## Ti10O13N3 [No. 8]
DFT-r2SCAN results
resistivity scaling figure of merit ρ_0 × λ: 33.0 10⁻¹⁶ Ω m²
ρ × λ (best axis): 14.7 10⁻¹⁶ Ω m²
ρλ along the worst axis: 191.7 10⁻¹⁶ Ω m²
transport spin polarisation P_t (negative for minority spin): 0.00 %

## ZnS [No. 136], temperature: 300
Boltzmann equation in the hybrid HSE06 results
average κ_L at 300 K (HSE06, BTE): 17.86 W m⁻¹ K⁻¹
smallest eigenvalue of the HSE06 κ_l tensor at 300 K: 16.1 W m⁻¹ K⁻¹
κ_L anisotropy (max/min) at 300 K from the HSE06 phonon BTE: 1.33
average phonon broadening relative to mode frequency at 300 K from the BTE with the HSE06 hybrid functional: 2.00 %
fractional contribution of the wave-like channel to κ_ph at T = 300 K (BTE, HSE06 force constants): 1.00 %
experiment: ZnS (phase not stated): thermal conductivity 27 W/(m K) (grade ZnS(m))

## ordered Cd0.5Zn0.5Se [No. 122], temperature: 300, grain: 50
Boltzmann equation in PET-MAD, on a structure that the potential relaxed and DFT didn't results
κ_l,avg (grain size 50 nm, 300 K, MLIP-BTE): 2.19 W m⁻¹ K⁻¹

## ScTi2W3C6 [No. 160]
DFT-PBEsol results
E_f: -0.54 eV/atom

## GeSi2N4 [No. 227], temperature: 300
Boltzmann equation in PET-MAD, on a structure that the potential relaxed and DFT didn't results
mean lattice thermal conductivity κ_L at 300 K (BTE, machine learning potential): 79.03 W m⁻¹ K⁻¹
MLIP-BTE lattice thermal conductivity κ_L in the best-conducting direction at 300 K: 79.03 W m⁻¹ K⁻¹
lattice contribution to the thermal conductivity at 300 K, minimized over direction (Boltzmann equation, ML interatomic potential): 79.03 W m⁻¹ K⁻¹
ratio of largest to smallest principal lattice thermal conductivity at 300 K from the phonon Boltzmann equation with a machine-learnt potential: 1.00
isotropic average of κ_l at 300 K in the absence of isotopic disorder (MLFF-based Boltzmann transport calculation): 86.13 W m⁻¹ K⁻¹
average phonon linewidth as a percentage of frequency at 300 K from a BTE calculation with a machine learning potential (MLP): 0.39 %

## LiCuAl7O14H5 [R3m]
DFT-r2SCAN results
shear modulus of elasticity: 84 GPa
Young's modulus E: 217 GPa

## scrutinyite (PbO2)
r2SCAN+rVV10 results
calculated density: 9.79 g/cm³
signed distance to the hull of all other phases (positive above): -57 meV/atom
crystal binding energy relative to isolated atoms: 3.96 eV/atom
total DOS at the Fermi energy: 0.02 per eV per atom
experiment: density 9.75 g/cm³ (α (columbite type)); PbO2 (P42/mnm): cohesive energy 970.7 kJ/mol (standard enthalpy of atomisation at 298 K)

## AuTaO3 [No. 161]
TASK results
computed E_g^dir − E_g (TASK): 0.41 eV